Computed values

- a-InGaZnO4 obtained at a quenching rate of 270 K ps⁻¹, O atom (bonded to 1 In and 2 Ga; 3.45 Å from the defect) at an O vacancy (charge 0; the missing O was bonded to 1 In, 1 Ga and 2 Zn; nearest metals Ga at 1.7 Å, In at 1.8 Å, Zn at 2.5 Å, Zn at 2.6 Å and Ga at 3.4 Å): DFT-r2SCAN (remark: such values missed their lab check; a learned potential made the glass) electric quadrupole coupling constant C_Q of the O-17 nucleus 4.92 MHz, η_Q 0.47
- (101)-oriented alpha-cristobalite SiO2 with 4.9 Q3 Si-OH surface sites per nm², band of the bend of OH bonded to Mo (mixed with the bend of OH bonded to Si; one mode per cell) at the reacting site after the step O-MoCl4* + H2O → O-MoCl3(OH)* + HCl (earlier: MoCl5 binds at O-H and loses Cl as HCl), 1.6 nm² cell: r2SCAN+rVV10 (remark: not checked against measurements; the product may have lower forms) surface-normal component of the infrared intensity per cell 30 km/mol